DFT results

Within rev-vdW-DF2, the band of the Ge-H stretch of GeH bonded to three Ge (2 modes per cell) beside the reacting site before the step Si2H6(g) → Si2H5* + H* (at two bonded surface atoms (bare Ge and bare Ge)) on Ge(110) covered with hydrogen except at the reacting site (cell covering 1.4 square nanometres) (remark: not checked against measurements) is found to have an IR intensity per cell from the dynamic dipole normal to the surface of 31 km/mol.
O bound to the C vacancy in titanium carbide (space group Fm-3m) (oxygen absorbed from gaseous O2 at a site bordered by 6 Ti, counting the cost of creating the vacancy by moving one C to its elemental phase) was studied in PBEsol on rescaled r2SCAN geometries (remark: not checked against measurements), where its heat of solution without zero-point correction equals -4.38 eV and its dissolution energy with r2SCAN zero-point correction equals -4.35 eV.
The band of the Ga-O stretch of OH bonded to Ga (the higher in wavenumber of 2 such; one mode per cell) at the reacting site before the step O-H* + O-AlMe2* → (O)2AlMe* + CH4 (earlier: AlMe3 monomer binds at O-H and loses Me as CH4) on amorphous InGaZnO4 with a surface OH density of 6.9 nm⁻² (cell covering 1.2 square nanometres) was studied in PBEsol (remark: not checked against measurements; one small patch, and a learned potential made the glass), where its IR intensity per cell from the dynamic dipole normal to the surface equals 5.2 km/mol.
an intermediate of the gas-phase protolysis Ru(Me-amd)2(CO)2 + HI → Ru(Me-amd)I(CO)2 + HMe-amd (singlet, whose only reacting bonds are the old Ru-N and the new H-N; HMe-amd: N,N'-dimethylacetamidine, Me-amd: N,N'-dimethylacetamidinate) was studied in ωB97X-D3(BJ), where its entropy with respect to the infinitely separated reactants (298 K, 1 bar) equals -162.4 J/(mol K) and its total Hirshfeld charge of the reactant 1 fragment equals 0.51 e.
Within RPBE on r2SCAN geometries, a single interstitial Pt atom in a-MoN (atom relaxed after insertion at the largest voids, unweighted mean over sites) (remark: the same calculation in r2SCAN missed its lab check; a learned potential made the glass; other atoms move most in some hops; single hops understate the barrier to diffusion) is found to have an energy barrier of the most facile single hop of 1.42 eV.
Within RPBE, diffusion of the interstitial O along the coincidence interface of B20 CoSi(001) with Ti-terminated TiN(111) (6:15 coincidence cell, rotation angle 0°, TiN strained by 1.5% and -2.4%) (remark: the same calculation in r2SCAN missed its lab check; an idealized interface; not relaxed in its magnetic state; the interface was relaxed in a higher electronic state) is found to have a migration energy along [100] of 1.56 eV, a migration energy along [010] of 1.85 eV, a lowest-direction migration energy relative to bulk of 0.63 eV and a migration barrier in the easiest direction minus the bulk's, plus the segregation energy of -3.13 eV.
Within r2SCAN on HSE06 geometries, Li on Ga's site next to O on N's site in wurtzite GaN (space group P63mc) (charge +1, spin 1, about C1 symmetry, nucleus: N with 3 Ga at 1.95 Å and 1 Li at 2.31 Å, with the most spin, mean of 2 alike) (remark: in a test radical the isotropic part was over 25% off the all-electron value) is found to have a ¹⁴N Fermi contact hyperfine constant of 21.2 MHz and a dipolar hyperfine coupling T of ¹⁴N (A∥ = A_iso + 2T) of 14.8 MHz.
Within HSE06, substitutional iron (Fe_In) near the interface in an amorphous HfO2-on-In3GaZn2O8 stack, both layers amorphous (at a depth of 0.7 Å in amorphous In3GaZn2O8 from interface 2, 6-fold coordinated by O) (remark: one site in one model; includes a wider rearrangement of the stack; includes rebonding) is found to have a charge transition level above the a-In3GaZn2O8 VBM for +1 → 0, at the fixed geometry of the initial charge state of 2.43 eV, a Franck-Condon shift in the final state of the +1 → 0 charge transition of 1.30 eV and a ΔQ (+1/0) of 13.1 amu^½ Å.
A C atom (bonded to 3 H and N; one of 4 alike) of intact adsorbed Mo(NtBu)2(NMe2)2 on Ru(0001)-(2×2) with 0.25 ML of O in hcp sites (θ = 0.57 nm⁻²) was studied in RPBE ΔSCF on r2SCAN+rVV10 geometries (remark: its lab check passed, but had no case like this), where its E_B(C 1s) (E_F = 0, calibrated to one experimental line) equals 284.75 eV.
the reaction SiHCl3* → SiHCl2* + Cl* on Si-terminated tetragonal WSi2(112) precovered with 14.5 Si per nm² (1.24 nm² cell) was studied in harmonic transition-state theory on optB88-vdW//rev-vdW-DF2 (remark: the same calculation in rev-vdW-DF2 missed its lab check on clean surfaces' barriers; the surface itself rearranges; an adsorbed state may be short-lived; the search may have missed a lower arrangement of the layer; the saddle is mainly another motion than the bond's breaking), where its log10(k_rev/s⁻¹) at 300 °C, per site at unit coverages equals -4.4.
anatase TiO2 with 4 Sb for Ti and 1 Ti vacancy in 16 formula units (lowest arrangement found, stress-free, space group P1) was studied in r2SCAN+rVV10 (remark: not checked against measurements), where its calculated electronic band gap equals 2.95 eV.
H adsorbed on clean Au(100), coverage 3.0 nm⁻² (simulation cell with a 1.34 nm² cross-section parallel to the surface) was studied in r2SCAN+rVV10, where its no. of broken back bonds (whole cell) equals 0.